{"compound": "Hf0.5Zr0.5O2 (polar orthorhombic Pca2₁) doped with La on 6.25% of the cation sublattice and charge-balanced by vacancies on 1.56% of O sites", "system": "(001) film at +2% biaxial strain, one quasi-random Hf15Zr15La2O63 cell, single domain, axis 1 the long one and 3 along the polarization as counted from fluorite", "method": "r²SCAN+rVV10", "remark": "not checked against measurements", "C44 [GPa]": 81, "C55 [GPa]": 61, "C66 [GPa]": 91}
{"compound": "polar orthorhombic (Pca21) ZrO2 with Ce on 6.25% of the cation sites", "system": "(111) film at -1% biaxial strain, one quasi-random Zr30Ce2O64 cell, single domain, axis 1 the long one and 3 along the polarization as counted from fluorite", "method": "PBEsol", "remark": "not checked against measurements", "C44 [GPa]": 80, "C55 [GPa]": 83, "C66 [GPa]": 118}
{"compound": "orthorhombic Pca2_1 ZrO2 with Y and Ti on 12.5% and 6.25% of the cation sites and compensating V_O on 3.12% of the O sites", "system": "stress-free, one quasi-random Zr26Y4Ti2O62 cell, single domain, axis 1 the long one and 3 along the polarization as counted from fluorite", "method": "r2SCAN", "remark": "not checked against measurements; the polar phase is strongly distorted", "C44 [GPa]": 69, "C55 [GPa]": 60, "C66 [GPa]": 80}
{"compound": "polar orthorhombic (Pca21) HfO2 with Bi on 12.5% of the cation sites and compensating vacancies on 3.12% of the O sites", "system": "stress-free, one quasi-random Hf28Bi4O62 cell, single domain, axis 1 the long one and 3 along the polarization as counted from fluorite", "method": "r2SCAN", "remark": "not checked against measurements", "C44 [GPa]": 83, "C55 [GPa]": 56, "C66 [GPa]": 100}